Computed values

Calculations on Zn2SnGeO6 (R3, No. 146) with DFT-r2SCAN yield a DOS effective mass of electrons m_de of 0.24 m₀, an electron effective mass in the lightest direction of 0.24 m₀, an effective electron mass m_n* in the direction of largest mass of 0.25 m₀, an energy of the next band above the CBM at the same k-point, relative to the CBM of 3.97 eV, a hole DOS mass of 10.88 m₀ and a minimum eigenvalue of the hole effective-mass tensor of 2.23 m₀.
Calculations on BaSr2PbSe4 (Pmmm, No. 47) with DFT-HSE06 yield a calculated lowest direct bandgap of 2.53 eV and a calculated band gap with SOC of 2.04 eV.
With DFT-HSE06, we obtain for cesium zinc trifluoride (CsZnF3) (Pm-3m, No. 221) a calculated band gap E_g of 6.2 eV.
With DFT-r2SCAN, we obtain for RbBi2F7 (C2/m, No. 12) a volume of 19 Å³/atom.